Computed values

* orthorhombic CsFe2S3 in Cmcm: r2SCAN+rVV10 K/G 1.58, longitudinal wave velocity 3.22 km/s, transverse elastic wave velocity vt 1.89 km/s, vm 2.09 km/s, Debye temperature θD 213 K, minimum lattice thermal conductivity 0.46 W/m-K
* tetragonal Au2Sc2Sn in P4/mbm: DFT-HSE06 calculated band gap 0.00 eV
* monoclinic Rb3Sb2Se6Y in C2/m: r2SCAN+rVV10 enthalpy of formation -1.20 eV/atom
* orthorhombic ordered SrSn1.5Ge0.5 in Imm2: DFT-r2SCAN volume-normalised absorption cross-section of a small spherical particle in water over 400–700 nm 12 μm²/μm³, volume-normalised absorption cross-section of a small spherical particle in water over 700–1350 nm 12 μm²/μm³
* monoclinic Cs4FeO4 in P21/c: r2SCAN+U maximum spin moment within an atomic sphere 3.08 μ_B, ΔE (lowest non-altermagnetic order minus lowest altermagnetic order) -0.4 meV per magnetic atom
* Rb2(N3)I in P4/mbm: r2SCAN+rVV10 shifted to the HSE06 gap long-wavelength refractive index 1.77, ε∞ 3.13, refractive index at 589 nm 1.81, static electronic birefringence 0.188, birefringence at 589 nm 0.209, Vd 29
* triclinic CuF6Re in P-1: DFT-r2SCAN Cu spin moment magnitude (with SOC) 0.62 μ_B, Re spin moment magnitude (with SOC) 1.29 μ_B
* Mg2Ag2Zn15 in R-3m: DFT-r2SCAN perceptual lightness L* 90, color coordinate a* -2, CIE b* -1, C* value in CIELAB color space 2
* triclinic AuF6Sb in P-1: DFT-r2SCAN hole effective mass at 4° from the c axis 3.2 m0, hole effective mass mh* at 19° to the [1−10] axis 12 m0, hole effective mass mh* at 19° to the [11−1] axis 22 m0
* hexagonal Ag7Al12Sr2 in P-6: DFT-r2SCAN enthalpy of formation -0.13 eV/atom
* monoclinic MoNiPt6 in C2/m: DFT-r2SCAN calculated energy gap including spin-orbit interaction 0.00 eV
* monoclinic Cr3NiO16P4 in Pm: r2SCAN+U volume per atom 10.8 Å3/atom